Computed values

compound  space group  system  experiment  functional  remark  result
TiRuFeGe(110) slab  F-43m  4.2 Å slab  -  DFT-r2SCAN  doubtful  net moment 0.4 μB per atom
chalcopyrite zinc tin arsenide  -  -  transverse speed of sound = 2.49 km/s, Debye temperature = 271.1 K (low-temperature limit)  DFT-PBEsol  -  elastic constant C44 42.66 GPa; Poisson's ratio (Hill average) 0.277; longitudinal speed of sound in a polycrystal 4.348 km/s; transverse speed of sound in a polycrystal 2.417 km/s; elastic Debye temperature 274.0 K
ordered ZrSe1.5Te0.5  C2/m  -  -  r2SCAN+D3(BJ)  doubtful: the gap is so narrow that the bands may be crossed or inverted  theoretical band gap 0.1 eV
Ca4Zn2Cd2As3P  Pm  -  -  PBEsol+D3  -  theoretical band gap 0.7 eV